trigonal Ir3Pt4Cu2 (P-3m1) / r²SCAN+rVV10 / width of the photon-energy interval showing hyperbolic behaviour: 0.00 eV / CIELAB chroma C*ab: 3 / L*: 89 / a* (redness/greenness): 0.00 / CIE b*: 3 / minimum plasma energy over polarizations: 4.62 eV
tetragonal PtN4Cl4 (I4/m) / r²SCAN+D4 / heat of formation: -0.21 eV/atom
rhombohedral Tl2O (R-3m) / r²SCAN / electron effective mass m*: 0.17 m_0
trigonal BaMgMo2O8 (P-3m1) / r²SCAN / volume per atom: 16.8 Å3/atom
trigonal AsPSe3 (P3), gap: HSE06, wavelength: 589, thickness: 50 / r²SCAN with independent particles and HSE06's gap, where absorption reaches 1 per μm (remark: by direct transitions alone, 0.13 eV above the indirect gap) / threshold energy hν for an absorption coefficient of 1 per micron: 1.69 eV
hexagonal YAuSi (P63/mmc) / PBE / transport spin polarization (negative if minority spins dominate): 0.0 %
orthorhombic Mo4Ni3Al5B4 (Pmmm) / PBEsol / full-QHA αV/3 at 300 K (PBEsol): 9.3 10⁻⁶/K / PBEsol share of the thermal expansion from γ > 0 modes offset by γ < 0 modes at 300 K: 0.0 %
tetragonal SrCdBi2 (I4/mmm) / r²SCAN / volume per atom: 31.8 Å3/atom